Simulation summary

r2SCAN+rVV10 predicts that RaMgAs2 in Fmm2 has a shortest As–As bond length of 2.47 Å, a minimum Mg–As interatomic distance of 2.67 Å and a minimum Ra–As interatomic distance of 3.43 Å.